DFT results

We ran DFT-r2SCAN on SrCaPt10 (space group P6/mmm, No. 191) (on the lattice of BaSrPt10) and found that its N(E) within ~0.4 eV of EF is 0.682 states/eV per atom.

When CuAl5 (space group Pmmn, No. 59) is calculated with LAK, the N(E) within ~0.4 eV of EF is 0.360 states/eV per atom.